Calculated properties

At the HSE06 level, ScZr2Fe(1 1 0) [Pnma, orthorhombic] (thickness t = 7.7 Å) shows a theoretical bandgap energy of 0.00 eV.